[r²SCAN+rVV10] In2Se3 monolayer (α-In2Se3 type), ε_biaxial = -2%, homogeneous +P to −P switching, clamped cell (remark: not checked against measurements; rough): barrier out of a deeper well on the path = 60 meV per 5-atom cell